C11b WSi2 with Cl substituted on W sites at the (103)[010] symmetric tilt grain boundary, areal solute density 1/1.00 nm⁻²
functional: RPBE
remark: not checked against measurements; a lower, rearranged form isn't counted
change in Griffith work of interfacial separation per solute atom (Rice-Wang, negative if embrittling), solute at the energetically preferred site on either fracture surface: -5.77 eV

clean W(110), reaction MoCl5 → MoCl4* + Cl* at a full inhibitor layer of N,N-dimethylaniline (bound by PhNMe2 → C8H10N* + ½ H2; 2.0 per nm²), less one molecule per cell,, surface cell area 1.48 nm², p = 10 Pa
functional: transition-state theory on optB88-vdW//r²SCAN+rVV10
remark: not checked against measurements; the product can fall back, so it assumes a further step that takes 1 s; with estimated vibrations
base-10 logarithm of the per-site net rate in s⁻¹ at 250 °C, assuming no competing reactions: -0.9
base-10 logarithm of the per-site net rate in s⁻¹ at 400 °C, assuming no competing reactions: -0.5
base-10 logarithm of the per-site net rate in s⁻¹ at 550 °C, assuming no competing reactions: -0.2